Measurements on unstrained Cu2O (Pn-3m) find a band gap of 2.2 eV (0 K). PBE predicts that copper(I) oxide (Cu2O) (Pn-3m, #224) (ε_biax = +0.8% in the (001) plane) has a calculated Eg of 0.5 eV.
LDA gives a 2D form of WNbS3Se (in-plane uniaxial ε = -1.5%, ⊥ shortest lattice translation) (remark: doubtful) a vacuum work function of 6.1 eV.
PBE+D3 gives Cs2PbF6 (Fm-3m, #225) (same cell size and shape as Cs2GeF6) a calculated Eg of 3.3 eV.
PBE+D3(BJ) gives PbSiC2 (I-42d, #122) (same cell size and shape as SnSiC2) a calculated smallest direct gap of 1.601 eV.
optB88-vdW gives SnPbSi4Ge6 (Pm, #6) a calculated Eg of 0.0 eV.
PBE predicts that ordered ZnSi0.25Ge0.75N2 (P1, #1) (-1.2% uniaxial strain parallel to [010]) has an atomic volume of 12 Å^3/atom.
PBEsol gives ordered Si0.5Ge0.5 (P3m1, #156) a unit-cell edge length a of 3.930 Å, a unit-cell parameter c of 9.624 Å, a density of 3.897 g/cm³ and an average distance from each atom to its closest neighbor of 2.390 Å.
PBE gives Pb2HfSnO6 (P4mm, #99) (pressure: 10 GPa) an atomic volume of 14 Å^3/atom.